{"compound": "CoYGe2", "space_group": "#63", "method": "r2SCAN meta-GGA", "remark": "not checked against measurements", "electron-phonon coupling constant λ": 0.403, "transport electron-phonon coupling constant λ_tr (along a)": 0.386, "transport electron-phonon coupling constant λ_tr (along b)": 0.409, "transport electron-phonon coupling constant λ_tr (along c)": 0.402, "logarithmic average phonon energy ω_log [meV]": 14.8}
{"compound": "CdPt2Ca2", "space_group": "#71", "method": "r2SCAN meta-GGA", "remark": "not checked against measurements", "electron-phonon coupling constant λ": 0.247, "transport electron-phonon coupling constant λ_tr (along a)": 0.257, "transport electron-phonon coupling constant λ_tr (along b)": 0.247, "transport electron-phonon coupling constant λ_tr (along c)": 0.221, "logarithmic average phonon energy ω_log [meV]": 10.7}